Calculated properties

The band of the skeletal bend at CH bonded to two C and Hf (mixed with the skeletal bend at C bonded to three C and Hf; Hf-C stretch of CH bonded to two C and Hf; the 3rd highest in wavenumber of 3 such; one mode per cell) at the reacting site after the step O-H* + Hf(MeCp)2Me(OMe) → O-Hf(MeCp)Me(OMe)* + MeCpH on α-cristobalite SiO₂(101) with a single-silanol density of 4.9 nm⁻² (1.6 nm² surface cell) was studied in r2SCAN+rVV10 (remark: the product may have lower forms), where its contrib. of named motion to band equals 25 %. Within r2SCAN meta-GGA, a complex of a substitutional lanthanum impurity at the hafnium site and an oxygen-site vacancy in monoclinic HfO₂ (minimum-energy configuration at every charge state) (remark: not checked against measurements) is found to have a relaxation volume ΔV_rel of the 0 charge state of 7.8 Å^3. Within optB88-vdW//rev-vdW-DF2, the reaction Ru(C2H5)Cp(CO)2(g) + 71/8 O2(g) → Ru(s) + 9 CO2(g) + 13/4 H2(g) + 7/4 H2O(g) (remark: this method missed its lab check, putting depositions too far uphill) is found to have a reaction energy (electronic) of -36.44 eV, a Gibbs free energy change at 200 °C for gaseous reactants and products each at 1 bar of -38.85 eV, a Gibbs free energy change at 300 °C for gaseous reactants and products each at 1 bar of -39.28 eV and a Gibbs free energy change at 400 °C for gaseous reactants and products each at 1 bar of -39.73 eV. Within CCSD(T)//ωB97X-D3(BJ), the gas-phase protolysis Si(CH3)3(N(CH3)2) + PH3 → CH3Si(CH3)2PH2 + HN(CH3)2 (remark: the same calculation in ωB97M-V missed its lab check on activation energies) is found to have an enthalpy of activation at 298 K (singlet pathway, from separated reactants) of 143.3 kJ mol⁻¹. A Ga atom (bonded to 5 O; to 4 O without the defect; 3.84 Å from the defect) at an O vacancy (charge +2; the missing O was bonded to 3 Ga; nearest metals Ga at 1.8 Å, Ga at 1.9 Å, Ga at 2.6 Å, Ga at 3.2 Å and Ga at 3.3 Å) in a-Ga-Zn-O (cation ratio Ga:Zn = 5:1) was studied in r2SCAN meta-GGA (remark: not checked against measurements; a learned potential made the glass; includes a lasting rearrangement of the glass; without the cell's charged background, about 0.2 eV higher per unit of positive charge; with the core hole its sign may differ), where its initial-state Ga 1s core-level shift (CLS) from the mean Ga binding energy in the defect-free film equals 0.20 eV and its initial-state Ga 1s core-level shift (CLS) from the same atom's binding energy in the pristine structure equals 0.20 eV. A complex of gallium on the arsenic site and a substitutional oxygen impurity at the arsenic site in GaAs (charge state +1) was studied in r2SCAN meta-GGA (remark: such values missed their lab check; the ground state's spin is unsure; one k-point can split like atoms by about 0.3 eV), where its initial-state As 3d core-level binding energy shift relative to the pristine crystal for an atom 5.0 Å from the defect center (higher value of 2 inequivalent site types at that distance) equals 0.26 eV, its initial-state shift in As 3d core-electron binding energy (ΔCEBE) from its perfect-crystal value, for a single atom 5.3 Å from the defect center equals 0.36 eV and its initial-state shift in As 3d core-electron binding energy (ΔCEBE) from its perfect-crystal value, for a single atom 5.7 Å from the defect center equals 0.21 eV. gas-phase Fe(NO)₂⁺ production via e⁻ + Fe(CO)(NO)₂ → Fe(NO)₂⁺ + CO + 2e⁻ was studied in CCSD(T)//ωB97X-D3(BJ) (remark: not checked against measurements), where its 0 K thermochemical threshold energy equals 8.80 eV. Within r2SCAN+rVV10, hydroxyl-terminated monoclinic ZrO₂(1̄11) with 4.5 bridging OH/nm², loaded with 3.0 HCl/nm² (1.33 nm² supercell) (remark: a rebuilt layer, which a real surface needn't reach) is found to have a Q_Bader (mean, before modification) of surface Zr that ends up bonded to 1 added Cl of 2.67 e, a post-modification mean Bader charge of surface Zr bound to 1 added Cl of 2.66 e, an avg. Zr-O back bond length, surface before modification, intact bonds, surface Zr with 1 added Cl of 2.164 Å and a post-modification average Zr–O back-bond distance (unbroken bonds) at surface Zr sites with 1 added Cl of 2.156 Å. A complex of a substitutional beryllium impurity at the gallium site and a substitutional carbon impurity at the oxygen site in beta-Ga₂O₃ (C2/m) (charge 0, spin 1/2, on the Ga site with 4 O at a mean 1.84 Å and the O site with 3 Ga at a mean 1.87 Å, about C1 symmetry, nucleus: C with 1 O at 1.47 Å and 2 Ga at 1.96 to 1.99 Å, part of the defect and with the most spin) was studied in HSE06 hybrid DFT (remark: this charge is never the stable one), where its principal ¹³C hyperfine coupling constant of smallest magnitude equals 40.2 MHz, its ¹³C hyperfine tensor eigenvalue with the second-largest absolute value equals 46.1 MHz, its largest-magnitude principal value of the ¹³C hyperfine tensor equals 255 MHz and its core-polarization contribution to the ¹³C isotropic hyperfine coupling constant equals -80.5 MHz. B on Ga's site next to Cd on Ga's site in wurtzite GaN (P63mc) (charge 0, spin 1/2, about C1 symmetry, nucleus: Ga with 4 N at 1.91 to 2.04 Å, 2.04 Å from the atom with the most spin) was studied in r2SCAN on HSE06 geometries (remark: the isotropic part lacks core polarization; in a test radical the isotropic part was over 25% off the all-electron value), where its isotropic hyperfine parameter a(⁶⁹Ga) equals -76.0 MHz and its axial hyperfine coupling constant b of ⁶⁹Ga (with A∥ = a + 2b) equals -1.80 MHz. An ordered monolayer of the sulfonic acid C18H38O3S (R-SO3H → RSO3* + ½ H2, R = octadecyl) on bare Pt(111) surface (4.28 molecules/nm², 2 per cell) was studied in r2SCAN+rVV10 on rev-vdW-DF2 geometries (remark: not checked against measurements), where its work function of the unfunctionalized surface equals 5.84 eV. Within r2SCAN meta-GGA, Cu on Ga's site near the interface of amorphous Al2O3 on amorphous InGa3Zn2O8 (0.4 Å into the amorphous InGa3Zn2O8 from interface 1, at a site bonded to 4 O) (remark: one site in one model; a metastable level in HSE06; the glass itself may hold the carrier) is found to have a (0/-1) charge transition level above the VBM of amorphous InGa₃Zn₂O₈ of 0.97 eV. the solution-phase reaction SiF₃(NHSiF₃) + H₃PO₄ → SiF₃(NH₂) + SiF₃(OP(O)(OH)₂) with water as the solvent (undissociated species, c = 1 mol/L, pure H2O as implicit solvent only) was studied in r2SCAN-D4/SMD//B3LYP-D4 (remark: checked against only a few measurements), where its Gibbs free energy change for the reaction at 25 °C equals -29.0 kJ mol⁻¹. Within PBEsol ΔSCF on r2SCAN+rVV10 geometries, a surface Cu atom (bonded to 9 Cu, and to C of the adsorbate; 0.2 Å above the adsorbate-free surface's top heavy atom; one of 2 alike) beside intact adsorbed tricarbonyl(1,3-cyclohexadiene)ruthenium on clean Cu(111) surface (1.14 nm⁻² coverage) (remark: its lab check passed, but had no case like this; partly dissociated, with a bond stretched by over 18%; at best metastable, as a reacted form is lower) is found to have an EB(Cu 2p3/2) (EF = 0, calibrated to one experimental line) of 932.89 eV and a XPS chemical shift of Cu 2p3/2 from the substrate component of 0.08 eV. the reactant complex of the gas-phase abstraction Al(CH3CH(CH3)O)(CH3)2 + NH2 → Al(CH3CH(CH2)O)(CH3)2 + NH3 (doublet) was studied in r2SCAN-D4//ωB97X-D3(BJ) (remark: not checked against measurements), where its enthalpy at 298 K with respect to the infinitely separated reactants equals -131.7 kJ mol⁻¹. Within PBEsol on rescaled r2SCAN geometries, H trapped at a vacancy of Si in TaSi2 (P6222) (H next to 2 Ta and 2 Si, including the vacancy's formation, H taken from H2 gas, removed Si referred to the pure element) (remark: not checked against measurements) is found to have a heat of solution without zero-point correction of 2.13 eV and a solution energy including r2SCAN zero-point energy of 2.17 eV.